Computed values

Compound  Symmetry  Functional  Remark  Fe2P2O7–Zn2P2O7 mixing energy (C2/m endmembers as reference) [meV atom⁻¹]
FeZnP2O7  P1, no. 1  r2SCANh  doubtful: it includes the strain energy of another functional's geometry  -41.89